First-principles data

CoPdCl4 [C2/c]; DFT-HSE06; sizes of the largest moments within atomic spheres (Co) 2.66 μB
Pd5AgAs [P4/mmm]; DFT-r2SCAN; shear modulus 46.8 GPa; Young's modulus 127 GPa; Poisson ratio 0.36; density 10.6 g/cm³; hydrostatic bulk modulus 153 GPa; universal anisotropy index 0.34
VO2 [Imm2]; r²SCAN+U; electron density of states mass 8.6 m_e; effective density of conduction states at 300 K 6.3e+20 per cm³; distance to the next conduction band of its spin 0.15 eV; hole mass 7.5 m_e; hole density of states mass 11 m_e; effective density of valence states at 300 K 8.8e+20 per cm³
Rb3Ag4Br9 [R-3m]; r²SCAN+rVV10; permittivity at 633 nm (ε1) 1.3; permittivity at 633 nm (ε2) 0.58
CsK2ZrCl8 [P2/m]; r²SCAN+rVV10; energy above hull 38 meV/atom; cohesive energy 3.73 eV/atom; density 2.89 g/cm³
C10H18CaCl2N2O4 [P21/c]; r²SCAN+rVV10; elastic constant (C11) 33.6 GPa; elastic constant (C12) 10.9 GPa; elastic constant (C13) 14.9 GPa; elastic constant (C22) 45.5 GPa; elastic constant (C23) 15.1 GPa; elastic constant (C33) 35.1 GPa
V3AlC [Cmcm]; DFT-r2SCAN; field gradient Vzz (Al) 2.36 ×10²¹ V/m²; field gradient's asymmetry (Al) 0.89; quadrupole coupling size (Al) 8.37 MHz; highest NQR line (Al) 2.26 MHz; field gradient Vzz (C) 0.59 ×10²¹ V/m²; field gradient's asymmetry (C) 0.06
Ti2RhZn [P4/mmm]; DFT-r2SCAN; absorption of a small sphere in water (400 to 700 nm) 16 μm²/μm³; absorption of a small sphere in water (700 to 1350 nm) 4.3 μm²/μm³
C19H14IN [P-1]; r²SCAN+rVV10; mean Bader basin volume (C) 10.8 Å³; mean Bader basin volume (H) 6.8 Å³; mean Bader basin volume (N) 11.8 Å³; mean Bader basin volume (I) 43.0 Å³
Na2LiRhH6 [P-3m1]; DFT-r2SCAN; energy of formation -0.44 eV/atom
W2Rh3Ir3 [P-6m2]; DFT-r2SCAN; interband ε2 (0.5 eV) 69; interband ε2 (0.75 eV) 44; interband ε2 (1 eV) 36; interband ε2 (1.25 eV) 32; interband ε2 (1.5 eV) 32; interband ε2 (2 eV) 37
RbNpO4 [P21/c]; DFT-r2SCAN; electron density of states mass 30 m_e; effective density of conduction states at 300 K 4.1e+21 per cm³; distance to the next conduction band 0.00 eV; hole mass 2.4 m_e; hole density of states mass 2.9 m_e; effective density of valence states at 300 K 1.2e+20 per cm³
GdAlO3 [R-3c]; DFT-r2SCAN; electrons per atom (filled shells, O 2p) 5.0; band centre from the valence band top (filled shells, O 2p) -2.25 eV
RhAuZn2 [P4/mmm]; DFT-r2SCAN; mean Bader basin volume (Rh) 16.6 Å³; mean Bader basin volume (Au) 19.3 Å³; mean Bader basin volume (Zn) 10.8 Å³
FeIrSi [Pnma]; DFT-r2SCAN; volume 12.7 Å³/atom
BaCa4Au4 [P42/n]; DFT-r2SCAN; plasma frequency 2.11 eV; rms Fermi velocity 2.69 ×10⁵ m/s; resistivity times mean free path 33.3 ×10⁻¹⁶ Ω m²; lowest plasma frequency 2.00 eV; highest plasma frequency 2.32 eV; resistivity times mean free path along best axis 29.2 ×10⁻¹⁶ Ω m²